Relaxed structures from a DFT study of an ordered monolayer of the phosphonic acid C8H19O3P (R-PO(OH)2 → RPO3H* + ½ H2, R = octyl) on bare Cu(110)

They can include metastable forms, forms that only their symmetry keeps from distorting, and reference structures, such as a clean host or a free molecule. Many lattices were held, and may come from another functional. Learned potentials proposed many of the starting structures, and made any amorphous part.

A slab (16 C, 30 Cu, 36 H, 6 O and 2 P atoms), relaxed in rev-vdW-DF2 with the first 10 atoms held:
90
Lattice="-7.5525 7.1206 0 -2.5175 -3.5603 0 0 0 42" pbc="T T F"
Cu -3.776 -1.78 1
Cu -1.259 -1.78 1
Cu -6.294 1.78 1
Cu -3.776 1.78 1
Cu -6.294 5.34 1
Cu -5.035 0 2.259
Cu -2.518 0 2.259
Cu 0 0 2.259
Cu -7.553 3.56 2.259
Cu -5.035 3.56 2.259
Cu -3.771 -1.787 3.541
Cu -6.296 1.785 3.522
Cu -3.772 1.776 3.529
Cu -6.301 5.35 3.546
Cu -8.808 5.338 3.553
Cu -5.03 -0.003 4.821
Cu -2.505 -0.019 4.843
Cu -5.037 3.569 4.796
Cu -2.519 -3.551 4.865
Cu -7.559 3.569 4.866
Cu -6.288 1.804 6.031
Cu -3.792 -1.778 6.11
Cu -3.768 1.765 6.081
Cu -8.777 5.339 6.138
Cu -6.303 5.349 6.137
Cu -5.045 0.025 7.332
Cu -2.541 -0.002 7.338
Cu -5.034 3.553 7.259
Cu -2.501 -3.538 7.378
Cu -7.509 3.514 7.442
O -6.393 0.415 8.843
O -2.187 -2.944 9.2
O -2.636 -0.372 9.266
O -6.758 2.954 9.296
P -6.641 1.532 9.89
P -2.647 -1.736 10.009
H -2.078 0.833 10.06
H -6.048 4.085 10.159
H -4.399 1.864 10.464
O -4.124 -1.96 10.553
O -5.452 4.74 10.675
H -5.025 0.309 11.013
C -5.239 1.394 11.01
H -8.142 5.824 11.043
C -1.591 -1.531 11.449
H -8.747 3.496 11.865
H -1.939 -0.625 11.98
C -9.077 4.399 12.409
C -5.292 1.908 12.454
H -3.135 1.883 12.501
H -5.437 3.002 12.477
H -2.534 -2.937 12.804
H -6.146 1.453 12.987
H -3.887 0.42 13.136
C -3.97 1.527 13.133
H -7.111 4.877 13.163
C -8.122 4.687 13.569
H -7.767 2.624 14.113
H -8.43 5.629 14.068
H -4.123 -1.669 14.39
C -3.754 2.039 14.556
H -3.801 3.146 14.568
C -8.055 3.57 14.609
H -9.062 3.397 15.033
H -2.374 0.467 15.097
C -2.399 1.575 15.097
H -4.566 1.688 15.222
H -6.069 4.06 15.3
C -7.069 3.873 15.736
H -7.361 4.819 16.233
H -2.427 -1.672 16.253
H -6.695 1.814 16.284
C -4.565 -1.478 16.495
H -4.569 -0.37 16.497
C -6.96 2.767 16.785
C -3.203 -1.98 16.98
H -0.685 0.473 16.97
H -2.832 1.773 17.213
H -7.95 2.597 17.249
H -4.953 3.272 17.394
C -5.929 3.069 17.872
C -2.83 -1.479 18.374
H -2.799 -0.377 18.404
H -5.459 1.007 18.417
H -6.211 4.006 18.386
H -1.842 -1.852 18.688
C -5.769 1.949 18.899
H -3.567 -1.809 19.124
H -6.717 1.753 19.427
H -5.01 2.204 19.656

A slab (16 C, 30 Cu, 36 H, 6 O and 2 P atoms), relaxed in rev-vdW-DF2 with the first 10 atoms held:
90
Lattice="-7.5525 7.1206 0 -2.5175 -3.5603 0 0 0 42" pbc="T T F"
Cu -3.776 -1.78 1
Cu -1.259 -1.78 1
Cu -6.294 1.78 1
Cu -3.776 1.78 1
Cu -6.294 5.34 1
Cu -5.035 0 2.259
Cu -2.518 0 2.259
Cu 0 0 2.259
Cu -7.553 3.56 2.259
Cu -5.035 3.56 2.259
Cu -3.771 -1.786 3.538
Cu -1.257 -1.779 3.548
Cu -6.295 1.778 3.533
Cu -3.776 1.778 3.528
Cu -6.294 5.349 3.537
Cu -5.03 -0.006 4.825
Cu -2.51 -0.006 4.835
Cu -7.551 3.577 4.825
Cu -5.04 3.563 4.83
Cu -10.061 3.553 4.87
Cu -3.766 1.78 6.043
Cu -3.764 -1.8 6.116
Cu -1.281 -1.771 6.125
Cu -6.285 1.777 6.099
Cu -6.266 5.357 6.101
Cu -5.024 -0.018 7.337
Cu -5.007 3.543 7.336
Cu -7.525 3.586 7.279
Cu -2.526 0.021 7.361
Cu -0.022 -0.014 7.432
O -3.707 0.468 8.967
O -4.036 3.055 9.064
O -7.461 4.038 9.169
O -7.868 6.591 9.339
P -4.036 1.705 9.824
H -7.841 2.809 9.819
H -6.058 0.866 10.002
P -7.257 5.343 9.975
O -8.225 1.931 10.212
O -5.451 1.492 10.505
H -4.389 -1.636 10.712
C -2.87 1.86 11.183
H -8.925 4.596 11.519
C -7.905 5.007 11.633
H -3.068 2.838 11.655
H -6.763 3.161 11.728
H -2.691 -0.223 11.762
C -2.923 0.748 12.234
H -7.989 5.968 12.17
C -6.974 4.029 12.372
H -6.001 4.524 12.535
H -3.948 0.673 12.639
H -3.431 -2.501 12.98
C -1.947 1.022 13.38
H -6.523 1.597 13.564
H -8.522 3.091 13.572
C -7.507 3.513 13.707
H -4.662 -1.527 13.787
H -1.853 -1.014 14.117
C -6.582 2.438 14.283
H -5.553 2.845 14.35
H -7.612 4.347 14.43
C -2.019 0.004 14.517
H -3.043 0 14.939
H -2.508 -3.252 15.193
H -6.079 -0.039 15.478
C -1.008 0.285 15.628
H -5.525 5.088 15.6
C -7.004 1.912 15.653
H -3.701 -2.261 16.033
C -6.082 0.814 16.186
H -5.04 1.192 16.207
H -7.028 2.751 16.377
H -8.394 5.379 16.364
C -1.036 -0.73 16.769
H -2.053 -0.774 17.206
H -3.032 1.9 17.433
H -9.092 3.258 17.408
C -6.467 0.315 17.58
H -4.991 3.501 17.556
C -7.572 6.699 17.868
C -3.021 2.778 18.1
H -4.496 -0.424 18.158
H -2.779 -3.002 18.32
H -6.467 1.169 18.283
H -7.218 4.652 18.535
C -7.499 5.631 18.958
H -3.316 2.438 19.106
H -8.47 5.506 19.465
H -6.751 5.891 19.725

A slab (16 C, 30 Cu, 36 H, 6 O and 2 P atoms), relaxed in rev-vdW-DF2 with the first 10 atoms held:
90
Lattice="2.5175 7.1206 0 -5.035 3.5603 0 0 0 42" pbc="T T F"
Cu -1.259 1.78 1
Cu -3.776 5.34 1
Cu -1.259 5.34 1
Cu 1.259 5.34 1
Cu -1.259 8.901 1
Cu 0 0 2.259
Cu -2.518 3.56 2.259
Cu 0 3.56 2.259
Cu -2.517 7.121 2.259
Cu 0 7.121 2.259
Cu -1.261 1.779 3.536
Cu -3.773 5.345 3.541
Cu -1.263 5.343 3.542
Cu 1.26 5.339 3.536
Cu -1.26 8.895 3.544
Cu -5.02 3.56 4.841
Cu -2.522 3.553 4.841
Cu -0.01 3.558 4.826
Cu -0.001 7.113 4.838
Cu -2.527 7.136 4.869
Cu -1.268 1.723 6.108
Cu -3.753 5.377 6.132
Cu -1.297 5.377 6.09
Cu 1.254 5.352 6.088
Cu -1.248 8.876 6.128
Cu -2.487 3.499 7.327
Cu -0.012 3.547 7.279
Cu -5.009 3.592 7.329
Cu -0.027 7.056 7.383
Cu -2.581 7.263 7.534
O -0.993 3.833 8.964
O -4.462 3.625 9.258
O -0.391 6.356 9.287
O -2.829 8.318 9.294
H -3.456 4.799 9.449
O -2.775 5.567 9.465
P -1.254 5.156 9.702
H -0.363 7.879 9.815
O -0.439 8.861 10.048
P -1.954 9.359 9.96
C -1.126 4.851 11.482
H -1.617 3.872 11.643
H 0.85 7.269 11.603
H -0.197 1.105 11.746
H -0.06 4.726 11.741
C -2.366 9.64 11.711
H -2.793 6.171 11.836
C 1.832 7.3 12.101
H -2.846 8.713 12.07
H -1.227 6.889 12.217
H -1.388 9.696 12.223
C -1.812 5.955 12.298
C 1.654 7.326 13.622
H -0.161 8.507 13.652
C -2.036 5.622 13.774
H -2.555 4.647 13.857
H 1.19 6.371 13.94
H -3.835 6.803 13.912
H -1.207 2.325 13.95
H -4.899 3.785 14.102
C -1.701 1.359 14.172
H -1.067 5.504 14.297
H -2.364 7.683 14.349
C -2.874 6.706 14.457
C 0.583 8.341 15.678
H -1.27 9.459 15.737
C -3.163 6.457 15.936
H 0.129 7.349 15.876
H 0.017 4.005 16
H -2.357 3.295 16.147
H -3.648 5.469 16.057
H -0.957 1.215 16.2
C -2.826 2.302 16.288
H 1.446 4.971 16.389
C 0.98 3.978 16.548
H -2.209 6.403 16.495
C -0.592 9.195 17.774
H -2.481 10.283 17.85
H -1.041 8.192 17.903
C 0.703 3.786 18.04
H -1.196 4.856 18.101
H 0.253 2.788 18.199
H -2.152 2.052 18.328
H -3.584 4.135 18.314
C -4.032 3.13 18.381
H 0.216 5.866 18.489
C -0.219 4.861 18.614
H -3.373 7.341 18.591
H -1.724 10.048 19.443
H -0.406 4.708 19.689

A slab (16 C, 30 Cu, 36 H, 6 O and 2 P atoms), relaxed in rev-vdW-DF2 with the first 10 atoms held:
90
Lattice="-7.5525 7.1206 0 -2.5175 -3.5603 0 0 0 42" pbc="T T F"
Cu -3.776 -1.78 1
Cu -1.259 -1.78 1
Cu -6.294 1.78 1
Cu -3.776 1.78 1
Cu -6.294 5.34 1
Cu -5.035 0 2.259
Cu -2.518 0 2.259
Cu 0 0 2.259
Cu -7.553 3.56 2.259
Cu -5.035 3.56 2.259
Cu -3.781 -1.773 3.534
Cu -1.259 -1.779 3.524
Cu -6.293 1.776 3.545
Cu -3.777 1.785 3.542
Cu -6.291 5.335 3.535
Cu -2.518 -3.557 4.809
Cu -2.525 0.009 4.835
Cu -7.549 3.554 4.834
Cu -5.04 0.015 4.852
Cu -5.031 3.545 4.852
Cu -1.251 -1.764 6.033
Cu -3.779 -1.773 6.105
Cu -6.32 1.78 6.121
Cu -3.753 1.788 6.112
Cu -6.288 5.326 6.102
Cu -2.49 -0.019 7.349
Cu -10.057 3.555 7.295
Cu -5.024 0.014 7.353
Cu -5.064 3.543 7.363
Cu -7.567 3.592 7.359
O -8.844 4.023 8.934
O -1.698 -0.529 9.137
O -4.685 0.58 9.174
O -5.191 3.139 9.297
P -1.663 -1.907 9.844
H -1.098 0.663 9.965
P -5.145 1.763 10.019
H -4.57 4.309 10.094
O -3.08 -2.198 10.486
O -6.589 1.479 10.616
H -7.069 5.567 10.7
H -3.062 2.24 10.967
C -8.039 5.357 11.19
C -4.029 1.951 11.419
H -7.744 3.234 11.51
H -3.642 -0.168 11.667
H -0.752 -0.857 11.762
H -4.371 2.816 12.014
C -7.927 4.139 12.11
C -3.858 0.709 12.3
H -8.881 3.988 12.649
H -5.849 4.517 12.554
H -4.806 0.491 12.826
H -1.794 1.124 12.773
C -6.784 4.319 13.112
C -2.73 0.897 13.318
H -6.416 2.211 13.418
H -2.337 -1.213 13.61
H -6.965 5.225 13.722
H -2.939 1.789 13.941
C -6.582 3.116 14.032
C -2.511 -0.311 14.228
H -4.489 3.495 14.425
H -0.419 0.072 14.62
H -7.51 2.926 14.605
H -3.436 -0.517 14.801
C -5.416 3.305 15.002
C -1.344 -0.123 15.198
H -5.01 1.207 15.344
H -8.487 4.898 15.538
H -5.583 4.221 15.6
H -1.515 0.79 15.801
C -5.191 2.122 15.942
C -1.115 -1.308 16.135
H -3.109 2.541 16.329
H -6.117 1.926 16.516
H -9.1 2.662 16.52
H -2.038 -1.504 16.713
C -4.028 2.336 16.91
C -7.503 6.027 17.102
H -3.58 0.232 17.287
H -4.217 3.25 17.504
H -7.069 3.923 17.498
H -0.134 -0.174 17.689
C -3.784 1.157 17.852
C -7.269 4.854 18.053
H -4.665 0.968 18.488
H -2.924 1.341 18.515
H -8.151 4.675 18.69
H -6.409 5.04 18.717

A slab (8 C, 18 Cu, 18 H, 3 O and 1 P atoms), relaxed in rev-vdW-DF2 with the first 6 atoms held:
48
Lattice="-5.035 3.5603 0 -2.5175 -3.5603 0 0 0 42" pbc="T T F"
Cu -3.776 -1.78 1
Cu -1.259 -1.78 1
Cu -3.776 1.78 1
Cu -5.035 0 2.259
Cu -2.518 0 2.259
Cu 0 0 2.259
Cu -3.774 -1.779 3.549
Cu -1.26 -1.779 3.531
Cu -3.778 1.779 3.548
Cu -5.038 -0.005 4.844
Cu -2.518 0.01 4.842
Cu -5.037 3.554 4.819
Cu -1.273 -1.798 6.052
Cu -3.792 -1.746 6.135
Cu -3.766 1.761 6.143
Cu -0.009 0 7.283
Cu -5.044 0.016 7.406
Cu -2.525 -0.011 7.391
O -1.159 -0.429 8.928
O -5.731 0.575 9.245
P -5.837 1.977 9.892
H -6.417 -0.563 10.066
H -2.962 -2.063 10.635
O -4.461 2.32 10.594
H -2.633 0.421 11.139
C -2.071 -1.677 11.164
H -1.767 -2.458 11.884
C -2.408 -0.365 11.881
H -4.487 -0.853 12.201
H -1.534 -0.022 12.464
C -3.616 -0.54 12.808
H -4.161 1.546 12.89
H -3.419 -1.373 13.512
C -3.974 0.719 13.598
H -6.051 0.187 13.892
H -3.106 1.029 14.21
H -0.748 -0.943 14.524
C -5.195 0.536 14.501
H -4.997 -0.275 15.23
C -5.595 1.805 15.254
H -2.639 -2.281 15.516
H -4.745 2.147 15.874
C -1.795 -1.933 16.139
H -2.425 0.158 16.185
C -2.204 -0.664 16.887
H -6.638 0.816 16.866
H -3.106 -0.831 17.499
H -1.401 -0.319 17.558

A slab (8 C, 18 Cu, 18 H, 3 O and 1 P atoms), relaxed in rev-vdW-DF2 with the first 6 atoms held:
48
Lattice="-5.035 3.5603 0 -2.5175 -3.5603 0 0 0 42" pbc="T T F"
Cu -3.776 -1.78 1
Cu -1.259 -1.78 1
Cu -3.776 1.78 1
Cu -5.035 0 2.259
Cu -2.518 0 2.259
Cu 0 0 2.259
Cu -3.773 -1.781 3.544
Cu -6.292 1.777 3.535
Cu -3.78 1.784 3.547
Cu -2.518 -3.557 4.835
Cu -5.031 -0.009 4.842
Cu -2.515 0.007 4.826
Cu -3.778 -1.759 6.134
Cu -6.285 1.783 6.057
Cu -3.764 1.758 6.129
Cu -2.518 0.005 7.346
Cu -5.016 3.543 7.328
Cu -5.027 0.015 7.402
O -6.278 0.487 9.026
O -1.56 -0.491 9.079
P -1.692 -1.844 9.831
H -1.147 0.767 9.82
O -3.21 -1.984 10.257
H -3.781 2.073 10.742
H -4.221 0.419 11.209
C -5.852 1.841 11.404
C -4.363 1.483 11.473
H -0.978 -0.685 11.756
H -6.417 1.19 12.096
H -4.266 -1.896 12.464
C -3.868 1.757 12.901
H -6.442 -0.715 13.098
H -2.433 0.164 13.116
C -2.457 1.267 13.213
H -4.574 1.292 13.618
H -2.39 -1.992 14.237
C -4.518 -1.902 14.62
H -4.55 -0.8 14.719
H -0.556 0.064 14.868
C -3.115 -2.395 14.972
H -2.722 1.267 15.364
H -5.552 1.485 16.007
C -2.666 -2.003 16.381
H -2.719 -0.903 16.485
H -6.223 -0.025 16.664
C -6.29 1.074 16.717
H -3.384 -2.413 17.116
H -5.985 1.381 17.73

A slab (8 C, 18 Cu, 18 H, 3 O and 1 P atoms), relaxed in rev-vdW-DF2 with the first 6 atoms held:
48
Lattice="-5.035 3.5603 0 -2.5175 -3.5603 0 0 0 42" pbc="T T F"
Cu -3.776 -1.78 1
Cu -1.259 -1.78 1
Cu -3.776 1.78 1
Cu -5.035 0 2.259
Cu -2.518 0 2.259
Cu 0 0 2.259
Cu -3.78 -1.776 3.545
Cu -6.292 1.779 3.541
Cu -3.775 1.778 3.536
Cu -2.517 -3.553 4.824
Cu -5.038 0.002 4.836
Cu -2.515 -0.009 4.84
Cu -3.766 -1.801 6.126
Cu -1.264 -1.761 6.129
Cu -3.771 1.78 6.055
Cu -5.021 -0.02 7.327
Cu -0.004 0.003 7.346
Cu -2.511 0.013 7.395
O -3.767 0.477 9.016
O -6.596 -0.504 9.081
H -6.18 0.753 9.828
P -4.209 1.704 9.829
O -5.723 1.561 10.265
H -3.775 -1.473 10.744
H -1.677 0.42 11.179
C -3.327 1.815 11.399
C -4.351 -2.084 11.463
H -6.021 -0.719 11.767
H -3.882 1.146 12.081
H -1.746 -1.917 12.458
C -3.864 -1.831 12.897
H -2.425 -3.42 13.107
H -3.931 -0.746 13.112
C -2.452 -2.317 13.207
H -2.053 1.248 13.603
H -4.904 1.517 14.22
C -1.992 -1.928 14.613
H -2.015 -0.826 14.711
H -5.6 0.023 14.864
C -5.628 1.126 14.963
H -2.717 -2.312 15.358
H -3.022 1.422 15.972
C -5.166 1.52 16.366
H -5.206 2.621 16.463
H -3.704 -0.077 16.642
C -3.757 1.023 16.691
H -5.882 1.122 17.109
H -3.438 1.331 17.699

A slab (16 C, 42 Cu, 36 H, 6 O and 2 P atoms), relaxed in rev-vdW-DF2 with the first 14 atoms held:
102
Lattice="-7.5525 3.5603 0 -2.5175 -7.1206 0 0 0 42" pbc="T T F"
Cu -3.776 -5.34 1
Cu -8.811 -1.78 1
Cu -6.294 -1.78 1
Cu -3.776 -1.78 1
Cu -1.259 -1.78 1
Cu -6.294 1.78 1
Cu -3.776 1.78 1
Cu -7.552 -3.56 2.259
Cu -5.035 -3.56 2.259
Cu -2.517 -3.56 2.259
Cu -7.552 0 2.259
Cu -5.035 0 2.259
Cu -2.517 0 2.259
Cu 0 0 2.259
Cu -3.779 -5.341 3.534
Cu -8.813 -1.778 3.541
Cu -6.297 -1.773 3.544
Cu -3.785 -1.775 3.541
Cu -1.257 -1.781 3.543
Cu -6.294 1.774 3.55
Cu -3.775 1.774 3.545
Cu -7.553 -3.569 4.805
Cu -5.043 -3.552 4.847
Cu -2.519 -3.547 4.826
Cu -2.522 -0.011 4.835
Cu -7.549 3.548 4.836
Cu -7.556 0.004 4.854
Cu -5.051 0.003 4.859
Cu -3.781 -5.341 6.045
Cu -8.819 -1.78 6.1
Cu -6.302 -1.787 6.117
Cu -3.777 -1.765 6.132
Cu -1.258 -1.773 6.129
Cu -3.798 1.743 6.115
Cu -6.308 1.773 6.166
Cu -7.581 -3.564 7.284
Cu -5.083 -3.599 7.337
Cu -2.549 -3.535 7.295
Cu -10.052 -3.542 7.383
Cu -7.574 0.001 7.355
Cu -5.01 -0.016 7.4
Cu -2.484 0.004 7.369
O -3.7 -6.486 8.98
O -5.031 -4.281 9.265
O -2.562 -4.164 9.315
O -5.117 -0.632 9.271
O -7.682 -0.355 9.358
H -1.518 -4.251 9.501
P -3.803 -5.11 9.665
H -5.959 -3.133 9.902
P -6.404 -0.925 10.026
O -6.656 -2.481 10.245
H -5.113 1.48 10.981
H -6.801 1.862 11.343
C -3.824 -5.403 11.447
H -4.67 -6.103 11.588
H -2.241 -3.056 11.637
H -2.905 -5.965 11.7
C -6.273 -0.222 11.677
C -5.932 1.274 11.694
H -4.743 -3.483 11.884
H -5.474 -0.794 12.182
H -7.207 -0.431 12.227
C -3.989 -4.155 12.329
H -6.939 -3.646 12.499
C -2.699 -3.375 12.592
H -3.602 -1.442 12.917
H -8.589 -3.323 13.012
H -1.106 -1.112 13.017
H -1.967 -4.042 13.09
C -5.518 1.707 13.101
C -7.696 -3.933 13.249
H -4.407 -4.476 13.3
H -4.637 1.106 13.403
C -2.953 -2.148 13.47
H -6.318 1.441 13.818
C -1.686 -1.417 13.91
H -6.112 -1.799 14.145
H -2.608 0.52 14.211
H -2.642 -6.271 14.385
H -3.525 -2.452 14.369
H -1.038 -2.117 14.473
H -7.787 -1.514 14.633
C -7.198 -3.597 14.655
C -1.976 -0.191 14.78
H -6.288 -4.192 14.867
C -6.887 -2.117 14.867
C -3.232 -6.595 15.262
H -7.947 -3.925 15.401
H -4.114 -4.631 15.638
H -2.581 -0.499 15.655
H -0.079 -0.2 15.802
H -5.301 0.022 15.777
C -3.512 -5.393 16.162
C -6.414 -1.786 16.283
H -6.981 0.322 16.278
H -2.577 -4.909 16.491
H -5.518 -2.393 16.516
C -6.093 -0.304 16.472
H -7.189 -2.099 17.009
H -4.072 -5.692 17.064
H -5.75 -0.088 17.496

A slab (16 C, 42 Cu, 36 H, 6 O and 2 P atoms), relaxed in rev-vdW-DF2 with the first 14 atoms held:
102
Lattice="-7.5525 3.5603 0 -2.5175 -7.1206 0 0 0 42" pbc="T T F"
Cu -3.776 -5.34 1
Cu -8.811 -1.78 1
Cu -6.294 -1.78 1
Cu -3.776 -1.78 1
Cu -1.259 -1.78 1
Cu -6.294 1.78 1
Cu -3.776 1.78 1
Cu -7.552 -3.56 2.259
Cu -5.035 -3.56 2.259
Cu -2.517 -3.56 2.259
Cu -7.552 0 2.259
Cu -5.035 0 2.259
Cu -2.517 0 2.259
Cu 0 0 2.259
Cu -3.777 -5.342 3.543
Cu -8.816 -1.777 3.541
Cu -6.291 -1.776 3.529
Cu -6.293 1.783 3.542
Cu -3.769 1.773 3.549
Cu -3.775 -1.779 3.554
Cu -1.264 -1.781 3.555
Cu -7.547 -3.563 4.822
Cu -5.034 -3.557 4.826
Cu -7.555 0.014 4.824
Cu -5.026 0.007 4.839
Cu -0.014 -0.005 4.84
Cu -2.527 -3.558 4.868
Cu -2.512 -0.012 4.862
Cu -6.299 -1.763 6.041
Cu -3.79 -5.326 6.098
Cu -8.816 -1.779 6.1
Cu -6.295 1.803 6.115
Cu -3.744 -1.769 6.164
Cu -1.278 -1.836 6.168
Cu -3.781 1.777 6.151
Cu -7.597 -3.546 7.331
Cu -5.062 -3.524 7.285
Cu -7.516 0.017 7.336
Cu -0.019 -0.036 7.337
Cu -5.008 0.039 7.361
Cu -2.516 0.019 7.413
Cu -2.497 -3.665 7.48
O -6.185 -0.371 9.016
O -1.2 0.192 9.03
O -5.271 -2.819 9.136
O -2.409 -4.729 9.402
O -7.705 -2.39 9.426
H -8.561 -1.788 9.42
P -6.255 -1.763 9.663
H -4.989 -4.131 9.884
P -3.442 -5.735 9.975
O -4.785 -5.005 10.372
H -8.707 -3.898 10.824
H -3.83 -1.923 10.877
C -5.932 -1.67 11.435
H -7.491 2.191 11.421
C -2.896 -6.369 11.578
C -6.948 3.133 11.617
C -4.417 -1.583 11.748
H -6.351 -2.602 11.855
H -6.504 -0.83 11.863
H -4.131 -0.531 11.921
H -2.466 -5.491 12.097
H -1.306 0.496 12.122
H -2.037 -2.935 12.306
H -4.456 2.088 12.297
H -4.435 -3.477 12.772
C -4.045 -2.455 12.949
C -8.771 -4.029 12.981
H -5.642 1.016 13.059
C -5.179 2.019 13.134
H -8.309 -3.037 13.166
C -2.542 -2.546 13.213
H -2.127 -1.534 13.387
H -7.774 -0.428 13.799
H -2.608 1.186 13.846
H -7.012 2.966 13.778
H -4.556 -2.083 13.857
H -2.668 -4.443 14.243
C -2.224 -3.442 14.411
C -6.958 -4.977 14.469
H -6.518 -3.962 14.543
H -3.77 0.09 14.612
C -8.285 -0.035 14.701
C -3.339 1.108 14.676
H -7.842 0.962 14.891
H -2.73 -3.039 15.311
H -5.938 -1.429 15.338
H -5.172 2.071 15.298
H -0.747 0.298 15.408
H -8.399 -1.962 15.673
C -7.993 -0.956 15.887
C -5.124 -5.856 16.009
H -4.695 -4.838 16.067
C -6.503 -1.058 16.209
H -1.911 -0.796 16.192
C -1.502 0.228 16.209
H -6.086 -0.073 16.478
H -8.542 -0.587 16.774
H -3.339 1.193 16.835
H -6.311 -1.746 17.047
H -0.98 0.366 17.169

A slab (16 C, 42 Cu, 36 H, 6 O and 2 P atoms), relaxed in rev-vdW-DF2 with the first 14 atoms held:
102
Lattice="-7.5525 3.5603 0 -2.5175 -7.1206 0 0 0 42" pbc="T T F"
Cu -3.776 -5.34 1
Cu -8.811 -1.78 1
Cu -6.294 -1.78 1
Cu -3.776 -1.78 1
Cu -1.259 -1.78 1
Cu -6.294 1.78 1
Cu -3.776 1.78 1
Cu -7.552 -3.56 2.259
Cu -5.035 -3.56 2.259
Cu -2.517 -3.56 2.259
Cu -7.552 0 2.259
Cu -5.035 0 2.259
Cu -2.517 0 2.259
Cu 0 0 2.259
Cu -6.307 -5.325 3.541
Cu -3.775 -5.333 3.541
Cu -3.775 -1.791 3.527
Cu -1.248 -1.787 3.535
Cu -6.297 1.785 3.548
Cu -8.806 -1.784 3.553
Cu -6.293 -1.788 3.55
Cu -5.04 -3.564 4.849
Cu -2.5 -3.58 4.83
Cu -5.035 -0.01 4.834
Cu -2.517 0.011 4.777
Cu -2.517 -7.097 4.854
Cu -7.571 -3.541 4.874
Cu -7.54 -0.027 4.854
Cu -6.303 -5.295 6.109
Cu -3.761 -5.286 6.143
Cu -3.763 -1.823 6.051
Cu -1.243 -1.788 6.066
Cu -6.288 1.775 6.104
Cu -8.81 -1.778 6.216
Cu -6.306 -1.835 6.164
Cu -2.528 0.045 7.191
Cu -4.965 -0.053 7.283
Cu -5.039 -3.598 7.436
Cu -2.469 -3.51 7.376
Cu -7.499 0.006 7.366
Cu -0.086 0.008 7.358
Cu -7.601 -3.6 7.458
O -2.548 -2.269 9.218
O -4.51 -0.561 9.204
O -7.955 -4.2 9.335
H -1.773 -1.592 9.291
O -0.475 -0.706 9.267
O -4.881 -3.137 9.372
H -5.897 0.196 9.546
O -6.791 0.685 9.495
P -4.043 -1.932 9.747
P -6.714 2.276 9.836
H -2.368 -0.147 11.24
H -7.613 -2.45 11.523
C -3.86 -1.71 11.535
H -3.995 0.446 11.503
H -2.553 -6.305 11.571
C -6.816 2.342 11.635
C -3.278 -0.321 11.845
H -3.215 -2.525 11.91
H -7.7 1.731 11.892
H -4.853 -1.842 12
H -5.935 1.82 12.047
C -9.462 -3.364 12.223
C -8.137 -2.641 12.478
H -8.924 -0.625 12.625
H -4.326 -5.425 12.852
H -6.46 -0.36 12.884
H -7.476 -3.304 13.071
H -9.994 -3.449 13.188
H -5.987 -5.107 13.33
C -8.357 -1.339 13.256
C -2.951 -0.083 13.319
C -5.108 -5.737 13.569
H -2.113 -0.737 13.63
C -7.071 -0.677 13.751
H -3.811 -0.371 13.95
H -9.003 -1.552 14.131
H -7.959 1.261 14.15
H -6.463 -1.428 14.294
H -5.438 1.5 14.264
H -3.601 -3.618 14.427
C -7.32 0.521 14.671
C -4.638 -5.431 14.99
H -5.243 -3.357 15.03
C -6.037 1.204 15.145
H -3.736 -6.034 15.217
C -4.322 -3.95 15.2
H -6.856 3.198 15.481
H -7.904 0.186 15.55
H -5.407 -5.754 15.718
H -5.42 0.469 15.694
H -2.709 -1.794 16.038
C -6.28 2.429 16.024
H -7.85 -4.233 16.348
C -3.761 -3.628 16.584
H -4.365 -1.532 16.631
H -2.841 -4.221 16.748
C -3.456 -2.142 16.771
H -6.853 2.165 16.929
H -4.479 -3.962 17.356
H -3.064 -1.929 17.778
